DFT results

Crystal	Symmetry	System	Method	Remark	Result
GaN	-	Li_Ga-P_N pair, charge -2, atom: Li with 3 N at 2.00 Å and 1 P at 2.23 Å, part of the defect	HSE06 ΔSCF on r2SCAN geometries	such values missed their lab check, which had only other elements	Li 1s core-level binding energy shift relative to substitutional Li on the Ga site in charge state -2 -0.02 eV
wurtzite AlN	P63mc	Li on Al's site next to a vacancy of N, charge -1, atom: Li with 3 N at 1.97 to 1.99 Å, part of the defect	HSE06 ΔSCF on r2SCAN geometries	such values missed their lab check, which had only other elements	Li 1s core-level binding energy shift relative to substitutional Li on the Al site in charge state -2 0.98 eV